DFT results

detailed balance with unit sticking on r2SCAN+rVV10//rev-vdW-DF2 run on cyclo[CH(SiI3)CHCHCHCH] adsorbate on the Si-terminated (10-12) surface of TaSi2 (remark: the same calculation in rev-vdW-DF2 missed its lab check on binding energies) finished: log10(kd/s⁻¹) for desorption at 200 °C = 3.0, log10(kd/s⁻¹) for desorption at 300 °C = 5.9, log10(kd/s⁻¹) for desorption at 400 °C = 8.0
detailed balance with unit sticking on optB88-vdW//rev-vdW-DF2 run on CH3NCH2 adsorbed on Mo(110) (remark: the same calculation in rev-vdW-DF2 missed its lab check on binding energies) finished: log10(kd/s⁻¹) for desorption at 200 °C = -9.5, log10(kd/s⁻¹) for desorption at 300 °C = -4.8, log10(kd/s⁻¹) for desorption at 400 °C = -1.5
detailed balance with unit sticking on r2SCAN+rVV10//rev-vdW-DF2 run on PF3(ads) on NiSi(111) with Ni/Si termination (remark: the same calculation in rev-vdW-DF2 missed its lab check on binding energies) finished: log10(kd/s⁻¹) for desorption at 200 °C = 5.2, log10(kd/s⁻¹) for desorption at 300 °C = 7.1, log10(kd/s⁻¹) for desorption at 400 °C = 8.4
detailed balance with unit sticking on optB88-vdW//rev-vdW-DF2 run on adsorbed H2 on Si-terminated NiSi2(111) (remark: the same calculation in rev-vdW-DF2 missed its lab check on binding energies) finished: log10(kd/s⁻¹) for desorption at 200 °C = 11.1, log10(kd/s⁻¹) for desorption at 300 °C = 11.1, log10(kd/s⁻¹) for desorption at 400 °C = 11.0